Simulation summary

With PBEsol+DMFT, we obtain for hexagonal Rh<sub>3</sub>W (space group P6<sub>3</sub>/mmc) a max. long-lived d moment (PM state) of 0.092 μB, a largest instantaneous d-electron local moment of 1.277 μB and a mass enhancement factor of 1.147.